formula; space group; functional; mean longitudinal polar phonon [meV]
CdS; P6₃mc; r2SCAN+rVV10 and r2SCAN; 37
AlYSe₃; Ama2; r2SCAN+rVV10 and r2SCAN; 33